Within optPBE-vdW, a neutral C monovacancy (V_C) (next to 6 Hf) in Hf3ZrC2Sn2 (P3m1, #156) (32-atom cell, from the pure elements) (remark: doubtful: it includes the strain energy of another functional's geometry) is found to have a formation energy E_f of 3.41 eV.